HSE06 on r²SCAN geometries predicts that the recoil ejection of H from the surface of pristine Si(100) in the p(2×2) buckled-dimer reconstruction after an uptake of 0.8 HF nm⁻² (hydrogen at a depth of 0.07 Å from the slab's highest atom, attached through 1 H–Si bond, recoiling perpendicularly outward, 0 K, 1.18 nm² cell) (remark: the same calculation in r2SCAN missed its lab check on differences between elements' cohesive energies) has a vertical dissociation energy for removing a neutral hydrogen atom at fixed geometry of 3.46 eV.